Calculated properties

Formula	Symmetry	System	Theory	Result
Co2GaAl	Fm-3m	-	r2SCAN+rVV10	heat of formation -0.37 eV per atom
(111) MoNiPd surface	Pmmn	spin polarisation off	r²SCAN	E_vac − EF 4.47 eV